Within r2SCAN+rVV10, a single N adatom on Mo(211) (remark: the slab's magnetism may be an artefact) is found to have a distance to the nearest Mo atom (at the easiest hop's saddle) of 1.92 Å, a height above the clean surface's outermost atom (at the easiest hop's saddle) of 0.52 Å, a Bader charge (at the easiest hop's saddle) of -1.28 e and a magnitude of its Hirshfeld spin moment (at the easiest hop's saddle) of 0.00 μB.
an isolated Nb adatom on clean β-Mo2N(001) was studied in rev-vdW-DF2 (remark: the adatom is metastable, as it's lower once it enters or rearranges the surface), where its distance to the nearest Mo atom (at its lowest site) equals 2.58 Å, its height above the clean surface's outermost atom (at its lowest site) equals 1.23 Å, its Bader charge (at its lowest site) equals 0.30 e and its magnitude of its Hirshfeld spin moment (at its lowest site) equals 0.00 μB.